Calculated properties

Formula, Method, Remark, Schottky barrier to the conduction band [eV], Schottky barrier to the valence band [eV]
body-centered cubic Mo(100)/rhombohedral Al2O3(01-12) stack, r2SCAN+rVV10 with HSE06 band edges, this method failed a lab check: a barrier's change between two metals on one substrate, 3.35, 4.84
cubic HoTl(110)/cubic ZnS(110) stack, r2SCAN+rVV10 with HSE06 band edges, this method failed a lab check: a barrier's change between two metals on one substrate; 4f levels left out, 1.35, 2.06
hexagonal TaB2(10-12)/cubic CaS(100) stack, r2SCAN+rVV10 with HSE06 band edges, this method failed a lab check: a barrier's change between two metals on one substrate, 0.613, 2.78
V on InAlAs2(001), r2SCAN with HSE06 band edges, this method failed a lab check: a barrier's change between two contacts on one III–V crystal; this method failed a lab check: a barrier's change between two nitrides or other such compounds on Si or Ge, 0.644, 0.716
single-layer phosphorene/VS2 interface, r2SCAN+rVV10 with HSE06 band edges, "this method failed a lab check: a barrier's change between two contacts, against spectra", 1.29, 0.227
tetragonal MoSi2(001)/cubic CdF2(111) stack, r2SCAN+rVV10 with HSE06 band edges, this method failed a lab check: a barrier's change between two metals on one substrate, 0.147, 5.08
cubic TiN(100)/trigonal CaCd2Sb2(10-11) stack, r2SCAN+rVV10 with HSE06 band edges, this method failed a lab check: a barrier's change between two metals on one substrate, 0.165, 0.414
bct In(110)/trigonal SiO2(01-11) stack, r2SCAN+rVV10 with HSE06 band edges, this method failed a lab check: a barrier's change between two metals on one substrate, 3.16, 4.71
tetragonal Mo2B(001)/cubic AlP(100) stack, r2SCAN+rVV10 with HSE06 band edges, this method failed a lab check: a barrier's change between two metals on one substrate, 0.890, 1.37
Pm-3m BaMoO3(110) on F-43m SiGe(110), r2SCAN+rVV10 with HSE06 band edges, this method failed a lab check: a barrier's change between two metals on one substrate, 0.930, 0.0785
C2/m Ta2Te3(20-1) on P63mc CdBr2(0001) [4H polytype], r2SCAN+rVV10 with HSE06 band edges, this method failed a lab check: a barrier's change between two metals on one substrate, 0.858, 3.03
R-3m Bi(0001) on Fm-3m HgF2(111), r2SCAN+rVV10 with HSE06 band edges, this method failed a lab check: a barrier's change between two metals on one substrate, -0.202, 2.69